Simulation summary

crystal & symmetry & system & functional & photon energy at which the absorption coefficient reaches 10 μm⁻¹ [eV] & optical reflectance for 589 nm light [%] & optical constant n at 589 nm & imaginary refractive index (589 nm) & optical constant n at 193 nm & imaginary refractive index (193 nm) \\
\hline
YGe$_2$TaO$_8$ & I$\bar{4}$m2, No. 119 & S$_{O}$ defect (site 1 of 2), 12.5% S & PBEsol & 2.833 & 18.57 & 2.514 & 0.000 & 2.273 & 1.108 \\
Cs$_2$LiAgBr$_4$ & P4mm, No. 99 & - & N12 & 4.095 & 9.559 & 1.895 & 0.000 & 2.396 & 0.984 \\
K2Al2SeS3 & P1 & - & r²SCAN & 4.816 & 11.50 & 2.026 & 0.000 & 2.550 & 1.223 \\
Ti$_3$Pd$_3$GeSi$_2$ & Imm2, No. 44 & - & r²SCAN & 1.651 & 61.50 & 5.725 & 3.776 & 1.651 & 2.806 \\
Mg2GeO4 & I41/amd & Ni substituting for Mg, 1 in 8 & r²SCAN & 4.415 & 8.882 & 1.849 & 0.000 & 1.915 & 0.365 \\
IrRhP$_4$ & Pc, No. 7 & - & GW (G0W0@r2SCAN) & 2.019 & 43.43 & 4.783 & 0.616 & 2.120 & 2.572 \\
AlGa$_7$Ge$_4$O$_{20}$ & P2, No. 3 & - & HSE06 & 5.834 & 7.142 & 1.729 & 0.000 & 1.996 & 0.203 \\
KAu2AsSe4 & I222 & - & HSE06 & 2.319 & 26.73 & 3.106 & 0.311 & 2.071 & 1.429 \\
Mg$_4$SnSe$_3$Te$_2$ & Cm, No. 8 & - & HSE06 & 2.316 & 33.61 & 3.755 & 0.129 & 1.983 & 2.182 \\
Al$_2$AsN & Cm, No. 8 & - & r²SCAN & 3.113 & 25.62 & 3.050 & 0.000 & 2.062 & 2.081 \\
H2NiSeO5 & C2/c & neutral O vacancy (next to 2 H), 36-atom cell & MS-B86bl & 4.098 & 10.75 & 1.976 & 0.006 & 1.875 & 0.509 \\
RhAsP & P2$_1$/c, No. 14 & - & PBEsol & 1.113 & 49.55 & 5.149 & 1.735 & 1.515 & 2.394 \\